First-principles data

formula & symmetry & system & theory & valence band maximum below the vacuum level [eV] \\
\hline
GaAlNSb (010) surface & Cc & 11.2 Å thick film & HSE06 & 4.84 \\
Ga6P5As (10-10) surface & P31m & 11.6 Å thick film & r²SCAN & 5.55 \\